Computed values

Within MS2, Ga₅AlN₄P₂ in No. 8 ((001) in-plane biaxial strain of -2%) is found to have an E_strain of 9.655 meV atom⁻¹ and an average in-plane stress (σ_xx + σ_yy)/2 (tensile > 0) of -5.459 GPa.
Within SevenNet-l3i5 (machine-learned potential), C36 TiCo2 in P63/mmc (+2% uniaxial strain along [0001], other dimensions held) is found to have an E_strain of 4.029 meV atom⁻¹ and an axial stress under uniaxial loading (tensile positive) of 5.177 GPa.
InGa₂As₂Sb in No. 156 (+1.2% strain applied along the [11̄00] axis) was studied in DFT-PBEsol, where its E_strain equals 0.857 meV atom⁻¹ and its axial stress under uniaxial loading (tensile positive) equals 0.907 GPa.
ScInN₂ in No. 12 (biaxially strained by +2.25% in the (001) plane, cell otherwise fixed) was studied in DFT (LDA) (remark: doubtful), where its E_strain equals 17.20 meV atom⁻¹.
Hg₃STe₂ in No. 156 (uniaxial [0001] strain of +1.5%, laterally clamped) was studied in DFT (LDA), where its E_strain equals 1.728 meV atom⁻¹ and its axial stress under uniaxial loading (tensile positive) equals 1.230 GPa.
A 2D slab of moly disulfide (MoS₂) (+1.5% in-plane biaxial strain) was studied in PET-MAD-S 1.6 (machine-learned potential), where its E_strain equals 6.946 meV atom⁻¹ and its mean normal membrane stress (tension positive) equals 2.415 N/m.
Within MACE-MPA-0 (machine-learned potential), PbCdTe2 in C2/m (-1.5% biaxial strain in the (001) plane) is found to have an E_strain of 3.353 meV atom⁻¹ and an average in-plane stress (σ_xx + σ_yy)/2 (tensile > 0) of -1.143 GPa.
Within rigid-ion Morse (force field), rutile tin(IV) oxide in No. 136 (biaxially strained by +2% in the (001) plane, cell otherwise fixed) is found to have an E_strain of 13.86 meV atom⁻¹ and an average in-plane stress (σ_xx + σ_yy)/2 (tensile > 0) of 8.778 GPa.
PbGeCSi in No. 156 ((0001) in-plane biaxial strain of -3.6%) was studied in DFT-PBEsol, where its E_strain equals 35.18 meV atom⁻¹ and its average in-plane stress (σ_xx + σ_yy)/2 (tensile > 0) equals -8.168 GPa.
Within DFT-PBEsol, a 2D slab of zirconium disulphide (ZrS₂) (+1.5% in-plane biaxial strain) is found to have an E_strain of 4.644 meV atom⁻¹ and a mean normal membrane stress (tension positive) of 1.319 N/m.
ZrTi₂O in No. 65 (sheared by +3.6% between the [001] and [100] axes) was studied in PET-OMAD-S (machine-learned potential), where its E_strain equals 2.520 meV atom⁻¹ and its shear stress τ equals 1.051 GPa.
Within EAM (force field), Fe₄Co in No. 166 ((0001) in-plane biaxial strain of -2.4%) is found to have an E_strain of 12.64 meV atom⁻¹ and an average in-plane stress (σ_xx + σ_yy)/2 (tensile > 0) of -7.917 GPa.
15R-zinc monosulfide (+1% strain applied along the [11̄00] axis) was studied in Stillinger-Weber (force field), where its E_strain equals 0.360 meV atom⁻¹ and its axial stress under uniaxial loading (tensile positive) equals 0.593 GPa.
Within PET-OMat-S (machine-learned potential), TiMo₂SnS₈ in No. 12 (biaxially strained by +1.6% in the (001) plane, cell otherwise fixed) is found to have an E_strain of 3.787 meV atom⁻¹ and an average in-plane stress (σ_xx + σ_yy)/2 (tensile > 0) of 1.752 GPa.
HfO2 in P42/nmc (-3.6% biaxial strain in the (001) plane) was studied in DFT-PBEsol, where its E_strain equals 58.30 meV atom⁻¹ and its average in-plane stress (σ_xx + σ_yy)/2 (tensile > 0) equals -24.77 GPa.
chromic anhydride (CrO₃) in No. 40 (-1.5% strain applied along the [001] axis) was studied in PBE+D3(BJ), where its E_strain equals 0.343 meV atom⁻¹ and its axial stress under uniaxial loading (tensile positive) equals -0.295 GPa.
Within DFT (r2SCAN), a sheet of TaSn3Se8 (+1% biaxial strain in its plane) is found to have an E_strain of 2.059 meV atom⁻¹ and a mean normal membrane stress (tension positive) of 0.797 N/m.
W₃Mo in No. 10 (-0.75% strain applied along the [100] axis) was studied in EAM (force field), where its E_strain equals 1.083 meV atom⁻¹ and its axial stress under uniaxial loading (tensile positive) equals -2.946 GPa.
Within DFT-PBE, zinc-blende aluminium arsenide in No. 216 (sheared by +4.5% between the [110] and [001] axes) is found to have an E_strain of 7.728 meV atom⁻¹ and a shear stress τ of 2.331 GPa.
Within PET-OMat-S (machine-learned potential), TiNbAlC in P-3m1 (-3% uniaxial strain along [0001]) is found to have an E_strain of 9.996 meV atom⁻¹ and an axial stress under uniaxial loading (tensile positive) of -7.200 GPa.
Within DFT-PBEsol, cubic barium metatitanate in No. 221 (+0.5% strain applied along the [110] axis) is found to have an E_strain of 0.270 meV atom⁻¹ and an axial stress under uniaxial loading (tensile positive) of 1.460 GPa.
CoNi3Si8 in Pmmm (+2% biaxial strain in the (001) plane, other dimensions held) was studied in GFN1-xTB (tight binding), where its E_strain equals 8.147 meV atom⁻¹ and its average in-plane stress (σ_xx + σ_yy)/2 (tensile > 0) equals 4.207 GPa.
BST 50/50 (BaSrTi₂O₆) in No. 225 (uniaxial [111] strain of +3%, laterally clamped) was studied in rigid-ion Morse (force field), where its E_strain equals 11.19 meV atom⁻¹ and its axial stress under uniaxial loading (tensile positive) equals 9.345 GPa.
Within DFT-PBE, O3-NaScO2 in R-3m (+3% biaxial strain in the (0001) plane) is found to have an E_strain of 19.50 meV atom⁻¹ and an average in-plane stress (σ_xx + σ_yy)/2 (tensile > 0) of 8.458 GPa.
InGa₂AlSb₄ in No. 160 ((112̄0) in-plane biaxial strain of -1%) was studied in PET-OMAD-S (machine-learned potential), where its E_strain equals 1.743 meV atom⁻¹ and its average in-plane stress (σ_xx + σ_yy)/2 (tensile > 0) equals -0.937 GPa.
Within Stillinger-Weber (force field), Hg₅SSe₄ in No. 160 (-2% strain applied along the [0001] axis) is found to have an E_strain of 2.153 meV atom⁻¹ and an axial stress under uniaxial loading (tensile positive) of -1.238 GPa.
Within GFN1-xTB (tight binding), In5GaAlN7 in R3m (-2.4% biaxial strain in the (0001) plane) is found to have an E_strain of 8.803 meV atom⁻¹ and an average in-plane stress (σ_xx + σ_yy)/2 (tensile > 0) of -3.686 GPa.
Within DFT-PBEsol, SnPbGe₂ in No. 115 ((110) in-plane biaxial strain of -1%) is found to have an E_strain of 1.480 meV atom⁻¹ and an average in-plane stress (σ_xx + σ_yy)/2 (tensile > 0) of -0.746 GPa.
Within DFT-PBEsol, barium metaantimonate (BaSb₂O₆) in No. 162 (biaxially strained by -3.6% in the (112̄0) plane, cell otherwise fixed) is found to have an E_strain of 29.95 meV atom⁻¹ and an average in-plane stress (σ_xx + σ_yy)/2 (tensile > 0) of -8.771 GPa.
Within r2SCAN+D3(BJ), Sn4S7Se in P3m1 (+2.4% biaxial strain in the (0001) plane) (remark: doubtful: it includes the strain energy of another functional's geometry) is found to have an E_strain of 15.43 meV atom⁻¹.
Within SevenNet-0 (machine-learned potential), Sr₂HfTiO₆ in No. 38 ((001) in-plane biaxial strain of -1%) is found to have an E_strain of 2.537 meV atom⁻¹ and an average in-plane stress (σ_xx + σ_yy)/2 (tensile > 0) of -3.056 GPa.
Within PBE+D3(BJ), CdHgZnS₃ in No. 156 ((0001) in-plane biaxial strain of +2%) is found to have an E_strain of 5.485 meV atom⁻¹ and an average in-plane stress (σ_xx + σ_yy)/2 (tensile > 0) of 1.911 GPa.